CsCl-type cobalt monosilicide, +1.6% [001] uniaxial strain, lateral dimensions fixed; r2SCAN meta-GGA (remark: doubtful: the average over energy may be far from the value at the Fermi level itself, and can even change the other way); density of states within about 0.2 eV of the Fermi energy 0.481 states/eV per atom
InB3P4 [Cm]; MS1; density of states within about 0.2 eV of the Fermi energy 0.197 states/eV per atom
AgPd2Fe [P4/mmm]; r2SCAN+rVV10 (remark: doubtful: it relaxed to a cell whose proportions differ from the given one's by over 8%); density of states within about 0.2 eV of the Fermi energy 0.411 states/eV per atom; mean magnitude of the group velocity on the Fermi surface 5.549 10⁵ m/s; spin polarisation near the Fermi level -46.36 %; largest single-site spin moment (m_max) 3.400 μB
vanadium hemicarbide [P-3m1]; WC; density of states within about 0.2 eV of the Fermi energy 0.526 states/eV per atom
La2Ni4ZnGa3 [P-4m2], +1.2% uniaxial strain along [110]; SCAN+rVV10; density of states within about 0.2 eV of the Fermi energy 0.778 states/eV per atom
Al4Pd2Sc3 [P-6], in the Sc3Pd2In4 lattice; LAK; density of states within about 0.2 eV of the Fermi energy 0.354 states/eV per atom
iron monotelluride [Fm-3m], in the GaTe lattice; TASK; density of states within about 0.2 eV of the Fermi energy 2.083 states/eV per atom; mean magnitude of the group velocity on the Fermi surface 1.157 10⁵ m/s; spin polarisation near the Fermi level -98.35 %; largest single-site spin moment (m_max) 3.680 μB; vs expt.: unstrained FeTe (P4/nmm): ordered moment = 2 μB (for Fe, approximate, slightly off-stoichiometric)
PtPb2O2F2 [I4/mmm]; GGA-PBEsol; density of states within about 0.2 eV of the Fermi energy 0.371 states/eV per atom
PtBaK2O4 [I-4m2], (001)-plane biaxial strain: +2%, cell clamped out of plane; r2SCAN meta-GGA; density of states within about 0.2 eV of the Fermi energy 1.429 states/eV per atom; strain energy E_s 8.070 meV/atom; average in-plane stress (tensile positive) 3.603 GPa
MgPd5Ag2 [I4/mmm]; r2SCAN meta-GGA; density of states within about 0.2 eV of the Fermi energy 0.709 states/eV per atom; polycrystalline shear modulus in the Voigt-Reuss-Hill approximation 45.60 GPa; E_Hill 123.5 GPa; stiffness matrix element C11 173.4 GPa; stiffness matrix element C12 127.9 GPa; stiffness matrix element C13 123.8 GPa
CuCo2IO6 [R3]; BEEF-vdW; density of states within about 0.2 eV of the Fermi energy 0.634 states/eV per atom; spin polarisation near the Fermi level -76.71 %; largest single-site spin moment (m_max) 2.508 μB
In2Sb2Se3Te3 [Imm2]; HSE06 hybrid DFT; density of states within about 0.2 eV of the Fermi energy 0.367 states/eV per atom